First-principles data

With ωB97X-D3(BJ), we obtain for the gas-phase addition reaction Rh[MeC(NMe)2](CO)2 + SiH2Cl2 → RhH[MeC(NMe)2](SiHCl2)(CO)2 (Me-amd: N,N'-dimethylacetamidinate) a Hirshfeld charge on the Rh in the product of 0.27 e.
Calculations on the oxidative addition reaction RhCl(PF3) + HBr → RhHBrCl(PF3) in the gas phase with ωB97X-D3(BJ) yield a Hirshfeld charge on the Rh in the product of 0.33 e.